SiO2 (amorphous, surface OH: 4.1 nm⁻²), band of the bend of OH bonded to Si (mixed with the Si-O stretch of OH bonded to Si; motion of the slab's own bonds; the 3rd highest in wavenumber of 3 such; 3 modes per cell), 1.5 nm² cell; r2SCAN+rVV10 (remark: not checked against measurements; one small patch, and a learned potential made the glass; less sure, as it couples to atoms that were held); infrared intensity (per cell, field normal to the surface): 120 km/mol
hydroxylated monoclinic HfO2(-111) slab carrying 2.3 bridging and 2.3 terminal OH groups per square nanometer, band of the O-H stretch of hydrogen-bonded OH bonded to two Hf (one mode per cell) at the reacting site before the step O-H* + O-Hf(OH)3* → (O)2Hf(OH)2* + H2O (earlier: HfCl4 binds at O-H and loses Cl as HCl, then H2O replaces the grafted group's Cl with OH, releasing HCl (three times)), 1.3 nm² cell; r2SCAN+rVV10 (remark: not checked against measurements); infrared intensity (per cell, field normal to the surface): 31 km/mol
Ir(111) with no preadsorbed species, band of the rock of CH3 bonded to Si (the highest in wavenumber of 3 such; one mode per cell) at the reacting site after the step SiMe3* → SiMe2* + Me* (earlier: SiMe3(NMe2) dissociates at its bond to NMe2), 1.0 nm² cell; DFT (PBEsol) (remark: not checked against measurements; the product may have lower forms); infrared intensity (per cell, field normal to the surface): 26 km/mol
H-saturated Si(100)-2×1 (two H per dimer, one on each Si), band of the C-C stretch of CH3 bonded to C (mixed with the rock of CH3 bonded to C; the higher in wavenumber of 2 such; one mode per cell) at the reacting site after the step Si-H* + Ru(EtCp)(dmpd) → Si-Ru(EtCp)* + Hdmpd (dmpd = 2,4-dimethylpentadienyl), 1.2 nm² cell; DFT (PBEsol) (remark: not checked against measurements; the product may have lower forms; rough, from few k-points); infrared intensity (per cell, summed over both in-plane directions): 0.2 km/mol
hydroxyl-covered monoclinic ZrO2(-111) with 4.5 bridged OH groups per nm², band of the Zr-O stretch of O bonded to Hf and Zr (mixed with the antisymmetric Zr-O stretch of O bonded to Hf and three Zr; the lower in wavenumber of 2 such; one mode per cell) at the reacting site after the step O-H* + O-HfCl3* → (O)2HfCl2* + HCl (earlier: HfCl4 binds at O-H and loses Cl as HCl), 1.3 nm² cell; DFT (PBEsol) (remark: not checked against measurements; the product may have lower forms; less sure, as it couples to atoms that were held; rough, from few k-points); infrared intensity (per cell, summed over both in-plane directions): 480 km/mol
InGaZnO4 (amorphous, surface OH: 6.9 nm⁻²), band of the O-H stretch of OH bonded to Ga and In (mixed with the O-H stretch of OH bonded to two Zn; one mode per cell) at the reacting site after the step O-H* + O-SiH3* → (O)2SiH2* + H2 (earlier: SiH3(NiPr2) binds at O-H and loses NiPr2 as HNiPr2), 1.2 nm² cell; rev-vdW-DF2 (remark: not checked against measurements; one small patch, and a learned potential made the glass; the product may have lower forms); infrared intensity (per cell, field normal to the surface): 2.9 km/mol
a-Si3N4 surface (4.3 NH2 nm⁻², 4.3 NH nm⁻²), band of the bend of NH bonded to two Si (mixed with the antisymmetric Si-N stretch of NH bonded to two Si; the higher in wavenumber of 2 such; one mode per cell) at the reacting site before the step N-H* + Hf(NMe2)4 → N-Hf(NMe2)3* + HNMe2, 1.2 nm² cell; r2SCAN+rVV10 (remark: not checked against measurements; one small patch, and a learned potential made the glass); infrared intensity (per cell, field normal to the surface): 6.0 km/mol
bare Mo(110), band of the rock of CH3 bonded to O (2 modes per cell) at the reacting site before the step OMe* + H* → MeOH (earlier: MeOH dissociates at a bond to H), 1.1 nm² cell; r2SCAN+rVV10 (remark: not checked against measurements); infrared intensity (per cell, field normal to the surface): 0.1 km/mol
bare Rh(111), band of the antisymmetric C-H stretch of CH3 bonded to Al and Rh (2 modes per cell) at the reacting site after the step AlMe3 → AlMe2* + Me*, 1.0 nm² cell; DFT (PBEsol) (remark: not checked against measurements; the product may have lower forms); infrared intensity (per cell, field normal to the surface): 0.6 km/mol
bare α-Al2O3(0001), band of the symmetric N-C stretch of CH3 bonded to N (the lower in wavenumber of 2 such; one mode per cell) at the reacting site after the step SiMe2(NMe2)2 → SiMe2(NMe2)* + NMe2*, 1.4 nm² cell; DFT (PBEsol) (remark: not checked against measurements; other bonds also changed, which the equation doesn't show; the product may have lower forms); infrared intensity (per cell, field normal to the surface): 24 km/mol
Cu(111) with no preadsorbed species, band of the rock of CH2 bonded to C and S (mixed with the rock of CH3 bonded to C; one mode per cell) at the reacting site after the step EtSH → SEt* + H* (EtSH dissociates at a bond to H), 0.9 nm² cell; rev-vdW-DF2 (remark: not checked against measurements; the product may have lower forms); infrared intensity (per cell, field normal to the surface): 1.2 km/mol
Al(111) with no preadsorbed species, band of the bend of CH bonded to Al and two C (mixed with the bend of CH bonded to two C; one mode per cell) at the reacting site after the step RuCp2 → Ru(C5H5)* + C5H5*, 1.1 nm² cell; r2SCAN+rVV10 (remark: not checked against measurements; the product may have lower forms); infrared intensity (per cell, field normal to the surface): 0.0 km/mol
Ru(0001), with a quarter layer of O in hcp hollows (2×2), band of the bend of CH bonded to two C and two Ru (one mode per cell) at the reacting site after the step RuCp2 → C10H9Ru* + H* (RuCp2 dissociates at a C-H bond of a ring), 1.0 nm² cell; rev-vdW-DF2 (remark: not checked against measurements; the product may have lower forms); infrared intensity (per cell, field normal to the surface): 7.4 km/mol